DFT results

ScAlN2 (Pmc2_1), Fe dopant on an Al site (Fe_Al), 1/8 substitution | DFT (r2SCAN) | total spin magnetic moment of the cell 5 μB | maximum atom-resolved spin moment 3.800 μB
K2InBiCl6 (R3), Sr dopant on a K site (Sr_K) (site 2 of 2), 1/8 substitution | DFT (PBEsol) (remark: doubtful) | total spin magnetic moment of the cell 0.249 μB | maximum atom-resolved spin moment 0.058 μB
Cd5ZnSe5Te (P3), As dopant on a Se site (As_Se) (site 2 of 3), 1/15 substitution | DD-PBE0 | total spin magnetic moment of the cell 1 μB | maximum atom-resolved spin moment 0.208 μB
Ga3AlP3Sb (R3m), neutral P vacancy (next to 4 Ga), 32-atom cell | vdW-DF2 (remark: doubtful: the moment doesn't fit the electron count, so bands are partly filled on this k-mesh) | total spin magnetic moment of the cell 0.557 μB | maximum atom-resolved spin moment 0.077 μB